Computed values

Q: What does r²SCAN+rVV10 give for Mn on Bi's site in rhombohedral Bi2Te3 (R-3m)?
A: The shortest Mn–Te bond length, q = 0 is 2.76 Å, the off-center displacement of Mn (charge state 0) is 0.25 Å, the shortest Mn–Te bond length, q = -1 is 2.89 Å and the off-center displacement of Mn (charge state -1) is 0.12 Å.